{"formula": "Fddd BaAu2P4(001) on P-3m1 La2O3(0001), fit 2", "xc": "r2SCAN+rVV10", "shortest distance across [Å]": 1.65}
{"formula": "NbGe₂(101̄0)/AgLaOS(001), lattice match 2", "xc": "r2SCAN+rVV10", "shortest distance across [Å]": 2.40, "interface dipole [eV]": -0.113}